Crystal	Case	Method	Remark	Transition-state H–Cl distance (reacting atoms) [Å]	Transition-state Hf–O distance (reacting atoms) [Å]	Transition-state O–H distance (reacting atoms) [Å]	Transition-state Hf–Cl distance (reacting atoms) [Å]
amorphous SiO₂ surface bearing 4.1 OH groups per nm²	reaction O-H* + HfCl4 → O-HfCl3* + HCl at a full inhibitor layer of butyltrihydroxysilane (bound by Si(nBu)(OH)3 + H* → SiC4H11O2* + H2O; 2.8 per nm²), 1.45 nm² of surface per supercell	r2SCAN+rVV10	one patch of a glass that a learned potential made; the slab has a lower form	1.39	2.11	1.47	2.79